DFT results

r²SCAN run on monoclinic SnPdNb₂ (P2₁/m, monoclinic) finished: ε″ (interband, 0.5 eV) = 80, ε″ (interband, 0.75 eV) = 64, ε″ (interband, 1 eV) = 51, ε″ (interband, 1.25 eV) = 37, ε″ (interband, 1.5 eV) = 32, ε″ (interband, 2 eV) = 26
r2SCAN+rVV10 run on orthorhombic LaCaSb₄ (Cmmm, orthorhombic) finished: bulk elastic modulus = 52 GPa